Simulation summary

[DFT (PBE)] monoclinic LN [C2/m], under uniaxial strain of +1.6% in the [100] direction, other dimensions fixed (remark: doubtful): effective mass of electrons = 2.43 m0